Computed values

r2SCAN predicts that TiCaTeO6 in P-31c (temperature: 600 K) has a median mean free path of heat carriers of 13 nm, a median group velocity of heat-carrying phonons of 3.2 km s⁻¹ and a median lifetime of heat-carrying phonons of 4.1 ps. r2SCAN with spin–orbit coupling predicts that holes in the valence band of cubic ZrBaO3 in Pm-3m has a maximum S²σ/τ at room temperature of 35 ×10¹⁰ W/(m K² s), a maximum S²σ/τ at 600 K of 67 ×10¹⁰ W/(m K² s) and a maximum S²σ/τ at 900 K of 92 ×10¹⁰ W/(m K² s).